Calculated properties

Task: estimate the r²SCAN result for AlCu₃Te₄ in Pmn2₁, orthorhombic.
Answer: G 15 GPa and E-modulus 42 GPa

Q: What does Boltzmann equation in PET-MAD, on a structure that the potential relaxed and DFT didn't give for LiBO₂ in Pmc2₁, orthorhombic (temperature: 300, grain: 20)?
A: The MLIP-BTE fraction of phonon thermal conductivity arising from intermode tunneling at 300 K is 0.43 %, the 4-phonon scattering normalised by total scattering for heat-transporting modes at 300 K (phonon Boltzmann equation, MLFF) is 4.9 %, the κ-weighted median phonon MFP (MLIP, BTE, 300 K) is 67.3 nm, the lattice contribution to the a-axis thermal conductivity at 300 K (MLFF + BTE) is 107.62 W/(m·K), the κph,b (300 K, MLIP + BTE) is 21.45 W/(m·K) and the lattice thermal conductivity along [001] at 300 K obtained by solving the BTE with MLIP force constants is 61.28 W/(m·K).